DFT results

1. TS2 (GeH2(OH)-SeGeH3 + HF, Ge–Se cleavage, GeSe cluster model, aq.), 3 further explicit waters, etchant at 1 mol/L, associative path; at this point: Ge-Se breaks: ωB97M-V/SMD//B3LYP-D4 Wiberg bond index (WBI) for the Ge-Se bond to the departing group 0.07, charge of the central Ge in Knizia's intrinsic atomic orbital scheme 1.24 e, IAO charge on the leaving Se -0.84 e